According to PBE+D3(BJ), a sheet of MoSeTe (space group P-3m1) (2 layers) has a calculated energy gap of 0.57 eV. At the HSE06@PBE level, the (001) surface of rock-salt PbTe (space group Fm-3m, cubic) (16.1 Å film) shows a calculated lowest direct band-gap energy E<sub>dir</sub> of 1.223 eV. In the lab, bulk PbTe (rocksalt, Fm-3m) shows a smallest direct gap of 0.32 eV (300 K, direct). According to DFT-PBE, a neutral O vacancy (3-fold site) in Hf3TiO8 (space group I-42m) (24-atom cell, from the pure elements) (remark: doubtful: it includes the strain energy of another functional's geometry) has a ΔE<sub>f</sub> of 5.53 eV. At the AM05 level, tetragonal Ag<sub>4</sub>SrBaAs<sub>4</sub> (space group I4<sub>1</sub>/amd, tetragonal) (remark: doubtful: it includes the strain energy of another functional's geometry) shows a mixing energy relative to BaAg<sub>2</sub>As<sub>2</sub> and SrAg<sub>2</sub>As<sub>2</sub> in the I4/mmm structure of 4.562 meV/atom.